V_As with H added near the fully strained In₀.₅Ga₀.₅As/InP(001) interface, 0.8 Å into the In0.5Ga0.5As from interface 1 by DFT-HSE06 (remark: one site in one model; one charge is only metastable; this method missed its lab check) → transition level above valence band of In0.5Ga0.5As (+1/0) -0.15 eV, transition level above valence band of In0.5Ga0.5As (0/-1) 0.84 eV, transition level above valence band of In0.5Ga0.5As (-1/-2) 1.03 eV
As on Ga's site with added H near the interface of Al2O3 on cation-terminated In0.5Ga0.5As(001), 0.6 Å into the In0.5Ga0.5As from interface 1, the upper cation-terminated (001) face of In0.5Ga0.5As against Al2O3 by DFT-HSE06 (remark: one site in one model; a metastable level; the passivant doesn't stay bonded at the defect; this method missed its lab check) → transition level above valence band of In0.5Ga0.5As (+3/+2) 0.32 eV